Simulation summary

| Compound | Space group | Case | Method | Remark | Result |
|---|---|---|---|---|---|
| In3AlAs4 | Cm | Ti substituting for Al (site 2 of 2), 1 in 6 | PET-OMat-S (machine-learned potential) | - | substitution energy E_sub 0.49 eV |
| SrCa2Te3 | Immm | - | vdW-DF3-opt2 | - | volume per atom 33.1 Å3/atom |
| CoInSn | P4/mbm | - | r2SCAN+rVV10 | - | formation energy per atom 0.04 eV atom⁻¹ |
| AgCuHgGeS4 | I-4 | Zn substituting for Cu, 1 in 4 | HSE06 | - | theoretical largest Eg near the Fermi energy 0.938 eV; theoretical gap between the highest occupied and lowest unoccupied levels 0.000 eV |
| Ti₂As | P31m | neutral titanium vacancy (12-fold site), 54-atom supercell, As-rich conditions | HSE06 | doubtful: it includes the strain energy of another functional's geometry | E_f -1.01 eV |
| lithium ozonide (LiO₃) | Imm2 | (100) surface, film thickness 4.1 Å | r²SCAN | - | mean nearest-neighbour distance 1.518 Å; distance between the top and bottom atomic planes of the slab 2.546 Å; smallest interatomic separation 1.336 Å |
| (010)-oriented Zn₃SSe₂ surface | Cc | film thickness 11.8 Å | r²SCAN | - | ionization potential (IP) 6.02 eV |
| Tl₃TaS₃Se | R3m | neutral thallium vacancy, pure-element reservoirs, 32-atom supercell | AM05 | doubtful: it includes the strain energy of another functional's geometry | E_f 1.74 eV |
| Cs₂AgNbSe₄ | C2/c | - | DD-r2SCANH | - | theoretical largest Eg near the Fermi energy 3.530 eV; theoretical gap between the highest occupied and lowest unoccupied levels 3.530 eV |
| AgCu₂GaS₄ | I-42m | arsenic-for-sulfur substitution, on 1 of 16 sublattice sites | r2SCAN+D3(BJ)-ATM | - | near-Fermi-level density of states (DOS, window half-width ≈ 0.4 eV) 0.575 states/eV per atom |
| Hf₂Nb₃C₅ | C2/m | tungsten-for-niobium substitution (site 2 of 2), on 1 of 9 sublattice sites | GGA-PBEsol | - | substitution energy E_sub 1.41 eV |
| CuAgCl₈ | C2 | - | r2SCAN+D3(BJ) | - | 589 nm reflectivity 13.63 %; n at 589 nm 1.670; extinction coefficient at 589 nm 0.778; n at 193 nm 2.009; extinction coefficient at 193 nm 0.086 |
| Nb2Ru3Al | P4/mmm | (101) surface, 11.7 Å film | r²SCAN | - | surface formation energy 2.83 J m-2 |
| La₃Au₂Ag₃ | P-62m | - | r2SCAN+SOC | - | near-Fermi-level density of states (DOS, window half-width ≈ 0.2 eV) 0.737 states/eV per atom |
| NaBaZrNbO6 | F-43m | neutral Na interstitial, 30-atom cell | r²SCAN | - | largest host-atom relaxation distance 1.080 Å |
| (0001)-oriented heazlewoodite-type nickel subselenide surface | - | film thickness 19.0 Å | rVV10 | - | theoretical Eg 0.00 eV |
| NbMoC₂ | P-62m | - | GGA-PBEsol | - | volume per atom 10.7 Å3/atom |
| Heusler ScPd2In | Fm-3m | (110) surface, 6.9 Å film | HSE06 | doubtful: it includes the strain energy of another functional's geometry | surface formation energy 1.25 J m-2 |
| barium chromate(VI) (BaCrO₄) | I4₁/amd | (110) surface, film thickness 11.1 Å | GGA-PBEsol | - | ionization potential (IP) 6.83 eV |
| ordered NbAs₀.₅P₀.₅ | Pc | neutral fluorine interstitial defect, supercell size: 32 atoms | HSE06 | - | theoretical gap between the highest occupied and lowest unoccupied levels 0.000 eV |
| TiMn₂S₆ | P-3m1 | neutral titanium antisite on the manganese site, supercell size: 36 atoms | N12 | doubtful: the moment doesn't fit the electron count, so bands are partly filled on this k-mesh | total spin moment per cell 20.58 μB; maximum local spin moment 2.767 μB |
| (0001)-oriented MgCu₂Zn₄ surface | R-3m | film thickness 12.4 Å | HSE06 | - | electron work function 3.83 eV |
| MgMnAu₁₄ | P4/mmm | neutral magnesium antisite on the gold site (site 2 of 5), supercell size: 32 atoms | GGA-PBEsol | - | near-Fermi-level density of states (DOS, window half-width ≈ 0.4 eV) 0.351 states/eV per atom; spin polarization near the Fermi level -17.55 %; total spin moment per cell 9.014 μB; maximum local spin moment 4.195 μB |
| (010)-oriented Sr₄Ca₃Zn₂ surface | C2/m | film thickness 8.5 Å | WC | doubtful: it includes the strain energy of another functional's geometry | surface formation energy 0.70 J m-2 |
| RhPd5 | P4/mmm | (101) surface, 8.0 Å film | MS-B86bl | - | electron work function 4.66 eV |
| (010)-oriented Sr₂MgPt₂Sn₃ surface | Cm | film thickness 11.1 Å | HSE06 | - | theoretical Eg 0.00 eV |
| Zr2TiN | P63/mmc | - | r2SCAN+D3(BJ) | - | volume per atom 16.5 Å3/atom |
| (001)-oriented CaAgGe₂ surface | Pnma | film thickness 11.1 Å | HSE06 | - | theoretical Eg 0.00 eV |
| ordered Ta₀.₅Nb₁.₅O₅ | P1 | neutral tantalum antisite on the niobium site (site 3 of 3), pure-element reservoirs, 28-atom supercell | r²SCAN | - | E_f -0.64 eV |
| V2CdCl6 | C2/m | - | rMS-RPBEl | not the ground state | maximum local spin moment 2.664 μB |
| NbMoS₃Se | Cm | freestanding sheet, number of layers: 1 | LDA | - | ionization potential (IP) 6.07 eV |
| MgIn2HfO6 | R3 | neutral Mg-on-In antisite (site 1 of 2), 40-atom cell | r²SCAN | - | mean outward relaxation of the nearest neighbours around the defect -0.035 Å; largest host-atom relaxation distance 0.073 Å |